{"compound": "zirconium gallium nitride Zr2GaN", "space_group": "No. 166", "method": "WC", "density of states within about 0.2 eV of the Fermi level [states/eV per atom]": 0.393, "mean Fermi velocity [10⁵ m/s]": 4.466}
{"compound": "intermetallic Mg4CuGa", "space_group": "No. 97", "system": "-3% biaxial strain parallel to (100)", "method": "LDA", "density of states within about 0.2 eV of the Fermi level [states/eV per atom]": 0.351, "mean in-plane stress, positive in tension [GPa]": -2.441}
{"compound": "intermetallic NbMo2", "space_group": "No. 63", "system": "under an applied pressure of 4 GPa", "method": "LDA", "density of states within about 0.2 eV of the Fermi level [states/eV per atom]": 0.523}
{"compound": "VWRhPt", "space_group": "Pmmm", "method": "LDA", "density of states within about 0.2 eV of the Fermi level [states/eV per atom]": 0.563, "mean Fermi velocity [10⁵ m/s]": 5.717}
{"compound": "wurtzite MnO", "expt.": "MnO (phase not stated): ordered moment 4.58 μB (for Mn, type-II antiferromagnetic phase)", "method": "SCAN+rVV10", "remark": "not the ground state", "density of states within about 0.2 eV of the Fermi level [states/eV per atom]": 0.051, "spin polarisation near the Fermi level [%]": 99.99, "largest spin moment on one atom [μB]": 4.495}
{"compound": "GeSi3C3Sn", "space_group": "No. 6", "method": "PBEsol", "density of states within about 0.2 eV of the Fermi level [states/eV per atom]": 0.125, "shear modulus (Hill average) [GPa]": 90.48, "Young's modulus (Hill average) [GPa]": 224.5, "Poisson's ratio (Hill average)": 0.240, "Vickers hardness (empirical estimate) [GPa]": 13.66, "longitudinal speed of sound in a polycrystal [km/s]": 7.532}
{"compound": "LaCuO3", "space_group": "R-3c", "method": "mBEEF", "density of states within about 0.2 eV of the Fermi level [states/eV per atom]": 0.258}
{"compound": "Sc4AsSb3", "space_group": "No. 65", "method": "r²SCAN", "density of states within about 0.2 eV of the Fermi level [states/eV per atom]": 0.139}
{"compound": "rock-salt HfC", "space_group": "Fm-3m", "system": "+1.5% uniaxial strain along [110]", "method": "r²SCAN", "density of states within about 0.2 eV of the Fermi level [states/eV per atom]": 0.123, "Drude plasma energy (mean over directions) [eV]": 3.704, "resistivity times mean free path, ρλ (mean over directions) [10⁻¹⁶ Ω m²]": 27.45, "energy relative to the unstrained cell [meV/atom]": 3.854, "uniaxial stress, positive in tension [GPa]": 6.648}
{"compound": "scandium telluride ScTe", "space_group": "No. 194", "system": "+1.6% biaxial strain parallel to (0001), zero out-of-plane strain", "method": "PBEsol", "density of states within about 0.2 eV of the Fermi level [states/eV per atom]": 0.575, "energy relative to the unstrained cell [meV/atom]": 5.657, "mean in-plane stress, positive in tension [GPa]": 2.226}
{"compound": "intermetallic WRhPtNi", "space_group": "No. 119", "method": "optB86b-vdW", "density of states within about 0.2 eV of the Fermi level [states/eV per atom]": 0.656, "mean Fermi velocity [10⁵ m/s]": 3.965}
{"compound": "intermetallic LaNiZnAl", "space_group": "No. 160", "method": "LDA", "density of states within about 0.2 eV of the Fermi level [states/eV per atom]": 0.772, "mean Fermi velocity [10⁵ m/s]": 3.081}
{"compound": "Zr2AgAl2", "space_group": "P4/mbm", "method": "HSE06", "density of states within about 0.2 eV of the Fermi level [states/eV per atom]": 0.302}
{"compound": "intermetallic HfTaAg", "space_group": "No. 129", "method": "PBEsol", "density of states within about 0.2 eV of the Fermi level [states/eV per atom]": 0.834, "shear modulus (Hill average) [GPa]": 62.40, "Young's modulus (Hill average) [GPa]": 164.6, "elastic constant C11 [GPa]": 207.1, "elastic constant C12 [GPa]": 121.5, "elastic constant C13 [GPa]": 126.3}
{"compound": "Y2C electride", "system": "+0.8% biaxial strain parallel to (0001)", "method": "HSE06", "density of states within about 0.2 eV of the Fermi level [states/eV per atom]": 0.544, "mean Fermi velocity [10⁵ m/s]": 2.068, "energy relative to the unstrained cell [meV/atom]": 1.713, "mean in-plane stress, positive in tension [GPa]": 1.556}
{"compound": "AgCuZnGeTe4", "space_group": "I-4", "method": "LDA+SOC", "density of states within about 0.2 eV of the Fermi level [states/eV per atom]": 0.122}
{"compound": "bismuth scandium indium oxide Bi2ScInO", "space_group": "No. 123", "method": "PBEsol", "density of states within about 0.2 eV of the Fermi level [states/eV per atom]": 0.465, "elastic constant C11 [GPa]": 77.73, "elastic constant C12 [GPa]": 45.39, "elastic constant C13 [GPa]": 51.55, "elastic constant C33 [GPa]": 204.9, "elastic constant C44 [GPa]": 2.47}
{"compound": "calcium cobalt oxide Ca2CoO3", "space_group": "No. 164", "system": "in the Ca2MnO3 lattice", "method": "LDA", "density of states within about 0.2 eV of the Fermi level [states/eV per atom]": 0.811, "spin polarisation near the Fermi level [%]": -100, "largest spin moment on one atom [μB]": 2.512}
{"compound": "intermetallic Rh2Al3", "space_group": "No. 164", "method": "r²SCAN", "density of states within about 0.2 eV of the Fermi level [states/eV per atom]": 0.551}
{"compound": "tantalum aluminum silicide Ta4AlSi", "space_group": "No. 97", "method": "rSCAN", "density of states within about 0.2 eV of the Fermi level [states/eV per atom]": 0.576}
{"compound": "intermetallic ZrRuNiZn", "space_group": "No. 216", "method": "LDA", "density of states within about 0.2 eV of the Fermi level [states/eV per atom]": 0.304, "mean Fermi velocity [10⁵ m/s]": 3.735}
{"compound": "WC-type NbN", "system": "sheared by +1.5% between the [11-20] and [1-100] axes", "method": "HSE06", "density of states within about 0.2 eV of the Fermi level [states/eV per atom]": 0.029, "energy relative to the unstrained cell [meV/atom]": 1.608, "shear stress [GPa]": 3.233}
{"compound": "intermetallic TiTa2W5", "space_group": "No. 139", "method": "mBEEF", "density of states within about 0.2 eV of the Fermi level [states/eV per atom]": 0.758}
{"compound": "Mo2BGe", "space_group": "No. 194", "method": "SG4", "density of states within about 0.2 eV of the Fermi level [states/eV per atom]": 0.478}
{"compound": "Be4ZrTi", "space_group": "Immm", "method": "HISS", "density of states within about 0.2 eV of the Fermi level [states/eV per atom]": 0.357, "shear modulus (Hill average) [GPa]": 115.7, "Young's modulus (Hill average) [GPa]": 267.8, "Poisson's ratio (Hill average)": 0.157, "longitudinal speed of sound in a polycrystal [km/s]": 8.509, "transverse speed of sound in a polycrystal [km/s]": 5.428}
{"compound": "magnesium zirconium antimonide MgZrSb", "space_group": "No. 129", "method": "rSCAN", "density of states within about 0.2 eV of the Fermi level [states/eV per atom]": 0.288}
{"compound": "HfOsP", "space_group": "P-62m", "method": "BLYP", "density of states within about 0.2 eV of the Fermi level [states/eV per atom]": 0.584}
{"compound": "intermetallic AgCu", "space_group": "No. 221", "system": "in the PdCu lattice", "method": "WC", "density of states within about 0.2 eV of the Fermi level [states/eV per atom]": 0.262, "mean Fermi velocity [10⁵ m/s]": 13.36}
{"compound": "titanium nickel palladium germanide Ti3NiPd2Ge3", "space_group": "No. 38", "system": "[100] axis strained uniaxially by +3%", "method": "PBEsol", "density of states within about 0.2 eV of the Fermi level [states/eV per atom]": 0.620, "energy relative to the unstrained cell [meV/atom]": 5.956, "uniaxial stress, positive in tension [GPa]": 4.332}
{"compound": "molybdenum tantalum carbide MoTaC2", "space_group": "No. 156", "method": "PBEsol", "density of states within about 0.2 eV of the Fermi level [states/eV per atom]": 0.442}
{"compound": "A15 Nb3Si", "space_group": "No. 223", "system": "+1% [110] uniaxial strain, lateral dimensions fixed", "method": "HSE06", "remark": "doubtful: the cells may differ in a second way, such as a distortion that only some of them made, so their differences needn't come from the stated change", "density of states within about 0.2 eV of the Fermi level [states/eV per atom]": 0.903, "energy relative to the unstrained cell [meV/atom]": -2.576, "uniaxial stress, positive in tension [GPa]": 2.245}
{"compound": "MgSc2Cd", "space_group": "Fm-3m", "system": "on the lattice of MgSc2In", "method": "HSE06", "density of states within about 0.2 eV of the Fermi level [states/eV per atom]": 0.701, "mean Fermi velocity [10⁵ m/s]": 3.359}